Hf5Si4 (P41212), interstitial Cu by r²SCAN -> Cu binding energy (one added atom) -2.05 eV, relaxation volume of one Cu interstitial 13.3 Å^3, net cell magnetic moment change ΔM for one added Cu atom 0.00 Bohr magnetons
B2Ir2Y (No. 70) by r²SCAN -> shear modulus G 50 GPa, modulus of elasticity 140 GPa
AsSe2 (No. 12), (001) surface by band alignment in G0W0 (on r2SCAN's bands) -> quasiparticle ionisation energy (IE) from G_0W_0 5.35 eV, E_vac − E_CBM (G0W0, most stable face) 4.49 eV
Ag2SnSr2 (No. 15) by r²SCAN -> magnetic moment 0.0 Bohr magnetons per atom
Hf3Ni7 (No. 2), (1-10) surface, no spin by r²SCAN -> specific surface energy 2.4 J/m^2
BaGa3Pt2 (No. 63), (120) surface by r²SCAN -> specific surface energy 0.8 J/m^2
InMgZr (No. 38), (115) surface by r²SCAN -> specific surface energy 1.4 J/m^2
sulvanite Cu3NbTe4 (No. 215), (100) surface by r2SCAN+rVV10 (remark: may be polar) -> specific surface energy 0.7 J/m^2